[r2SCAN+rVV10] C₁₀H₉Cl₃IO₄S₄ (space group P-1): nearest-neighbour bond length d(C–H) = 1.08 Å, distance between nearest carbon atoms = 1.35 Å, nearest-neighbour bond length d(O–Cl) = 1.44 Å, nearest-neighbour bond length d(C–S) = 1.72 Å, nearest-neighbour bond length d(C–Cl) = 1.77 Å, nearest-neighbour bond length d(C–I) = 2.08 Å
[DFT (r2SCAN)] scheelite-type YVO4 (space group I41/a): principal EFG component V_zz at the O site = 3.09 ×10²¹ V/m², η of the EFG at O = 0.58, O quadrupolar coupling constant C_Q (absolute value) = 1.91 MHz, position of the highest-frequency peak in the oxygen NQR spectrum = 0.543 MHz
[hybrid DFT (HSE06)] C₁₀H₈N₆Se₂Zn (space group Cmce): calculated E_gap = 3.0 eV
[DFT (r2SCAN)] U₃AcCs₂O₁₂ (space group R-3m): nearest-neighbour bond length d(U–O) = 1.93 Å, nearest-neighbour bond length d(Ac–O) = 2.58 Å, nearest-neighbour bond length d(Cs–O) = 3.12 Å
[DFT (r2SCAN)] LaSe₂F (space group C2/m): bandgap pressure coefficient α_P = -70.4 meV/GPa, calculated band gap volume deformation potential = 3.49 eV, calculated direct-gap volume deformation potential a_V = 3.04 eV, modulus of hydrostatic compression = 49.6 GPa
[DFT (r2SCAN)] ZnCeN₂ (space group R-3m): m_e* (∥ ab) = 7.1 mₑ, electron effective mass along the c axis = 3.4 mₑ
[DFT (r2SCAN)] YbAuCd (space group Pnma): ε″ (interband, 3 eV) = 7.7, ε″ (interband, 5 eV) = 4.2
[DFT (r2SCAN)] InCuSiS₄ (space group I-4): bulk-to-shear modulus ratio = 2.00, compressional wave velocity = 4.65 km/s, transverse acoustic velocity = 2.55 km/s, Debye velocity = 2.84 km/s, T_D = 303 K, κ_min = 0.69 W/m-K
[DFT (r2SCAN)] CrLa₂C₂ (space group P4₂/mnm): nearest-neighbour bond length d(Cr–C) = 1.97 Å, nearest-neighbour bond length d(La–C) = 2.46 Å
[DFT (r2SCAN)] CuPt₉Y₂ (space group P4/mmm): volume per atom = 16 Å³ per atom
[DFT (r2SCAN)] C15H23AlSi (space group P-1): r2SCAN-calculated gap in the absence of spin-orbit effects = 2.65 eV
[r2SCAN+rVV10] Pd₂LaSrSb₂ (space group P6₃/mmc): calculated E_g (with SOC) = 0.00 eV
[DFT (r2SCAN)] EuHCl (space group P4/nmm): net spin moment = 2.3 Bohr magnetons per atom
[DFT (r2SCAN)] Sn₃CaBa₃ (space group Cmcm), 119Sn Mössbauer effect: site-averaged isomer shift δ_IS (CaSnO₃ or SnO₂ reference) = 1.99 mm/s
[r2SCAN+U] WTiCa₂O₆ (space group P2₁/c): 3d-projected electron count per Ti site in the occupied bands = 2.0, normalized first moment of the occupied Ti 3d projected density of states about the VBM = -5.19 eV, 5d-projected electron count per W site in the occupied bands = 3.6, normalized first moment of the occupied W 5d projected density of states about the VBM = -4.44 eV, 2p-projected electron count per O site in the occupied bands = 5.1, normalized first moment of the occupied O 2p projected density of states about the VBM = -4.50 eV
[r2SCAN+rVV10] Bi₅Ca₈P (space group I-4): stiffness coefficient c16 = -5.3 GPa
[DFT (r2SCAN)] ZnSe2O5 (space group C2/c): m_e* (DOS) = 1.8 mₑ, N_C (300 K) = 5.9e+19 cm⁻³, energy separation to the next conduction band = 0.58 eV, hole effective mass m_h* = 2.3 mₑ, DOS effective mass m*_DOS (holes) = 3.8 mₑ, N_V (300 K) = 1.9e+20 cm⁻³
[r2SCAN shifted to the HSE06 gap] MoNpTlO₆ (space group P-31c): refractive index n (λ → ∞) = 2.17, high-frequency relative permittivity = 4.70, 589 nm refractive index = 2.29, optical birefringence (λ → ∞) = 0.245, birefringence Δn at 589 nm = 0.341, absorption threshold for vertical transitions at α = 1 μm⁻¹ = 2.62 eV
[r2SCAN+rVV10] AcTeCl (space group Pnma): m_e* (DOS) = 0.44 mₑ, N_C (300 K) = 7.3e+18 cm⁻³, energy separation to the next conduction band = 0.97 eV, hole effective mass m_h* = 1.1 mₑ, DOS effective mass m*_DOS (holes) = 1.3 mₑ, N_V (300 K) = 3.9e+19 cm⁻³
[r2SCAN+rVV10] CdCl₆ (space group P-1): hole mass m_h at 16 degrees from [11−1] = 2.7 mₑ, hole mass m_h at 10 degrees from [1−1−1] = 4.9 mₑ, hole mass m_h at 27 degrees from [101] = 16 mₑ
[r2SCAN+rVV10] La₈GeAs₅ (space group I-4): worst-axis resistivity scaling figure of merit ρ_0 × λ = 25.4 ×10⁻¹⁶ Ω m²
[DFT (r2SCAN)] CuRhYb (space group Imma): 5d-projected electron count per Yb site in the occupied bands = 2.0, barycentre of the filled part of the Yb 5d band referenced to the Fermi energy = -2.78 eV, 4f-projected electron count per Yb site in the occupied bands = 13.6, barycentre of the filled part of the Yb 4f band referenced to the Fermi energy = -0.70 eV, 4d-projected electron count per Rh site in the occupied bands = 8.4, barycentre of the filled part of the Rh 4d band referenced to the Fermi energy = -2.26 eV
[DFT (r2SCAN)] Sn₃Ir₂CoSc₃ (space group P-62m): logarithmic derivative of the magnetic moment with respect to volume = 2.35, modulus of hydrostatic compression = 134 GPa
[DFT (r2SCAN)] BiZrSi2O8 (space group I-4m2): 3p-projected electron count per Si site in the occupied bands = 0.8, barycentre of the filled part of the Si 3p band referenced to the Fermi energy = -5.06 eV, 2p-projected electron count per O site in the occupied bands = 5.0, barycentre of the filled part of the O 2p band referenced to the Fermi energy = -3.57 eV
[DFT (r2SCAN)] ScNb3Fe8 (space group R3m): magnetization = 1.13 T, P(E_F) = 28 %
[DFT (r2SCAN)] YbMnGe (space group P-62m): real part ε_1 of the complex permittivity for 633 nm light = 9.7, imaginary permittivity ε″ at 633 nm = 20
[r2SCAN+U] MgVF6 (space group P-1): magnetization = 0.12 T
[r2SCAN+rVV10 shifted to the HSE06 gap] C8H26Br6O4S4Te (space group P-1): index of refraction at 589 nm for light polarized 37° from the c-axis = 2.01, refractive index n at 33° from [010] (λ = 589 nm) = 2.05, refractive index at 589 nm in a direction 18° from the a axis = 2.06
[DFT (r2SCAN)] InCa₆O₈ (space group Fm-3m): real part ε_1 of the complex permittivity for 633 nm light = 3.6, imaginary permittivity ε″ at 633 nm = 0.40
[hybrid DFT (HSE06)] GaAlB₂O₆ (space group R-3): calculated E_gap = 7.1 eV
[DFT (r2SCAN)] GaIrTi₂ (space group F-43m): reflectivity (450 nm) = 54 %, reflectivity (550 nm) = 55 %, reflectivity (633 nm) = 56 %, reflectivity (650 nm) = 56 %
[DFT (r2SCAN)] Nd(HF)(BF4)2F (space group P21/m): stiffness coefficient c46 = 10.1 GPa